Computed values

Task: estimate the BEEF-vdW on rescaled rev-vdW-DF2 geometries result for interstitial C in the subsurface of Si-terminated C54-TiSi$_{2}$(111) (axes a < b < c, 1.5 C atoms/nm², most stable site 2.15 to 4.3 Å deep) (remark: the same calculation in rev-vdW-DF2 missed its lab check on pure metals; the clean surface is partly reconstructed; reference state: a host atom moved far off its site).
Answer: energy difference ΔE with respect to C at the surface adsorption site 1.43 eV